First-principles data

gallium(III) nitride, complex formed by a Sc atom occupying a Ga lattice site and interstitial N, charge +1, spin 1, about Cs symmetry, nucleus: Ga with 4 N at 1.90 to 1.98 Å, 2.71 Å from the atom with the most spin, mean of 2 alike / PBEsol on HSE06 geometries (remark: the isotropic part lacks core polarization) / isotropic ⁶⁹Ga hyperfine coupling a 67.3 MHz / axial ⁶⁹Ga hyperfine coupling b (A∥ = a + 2b) 12.3 MHz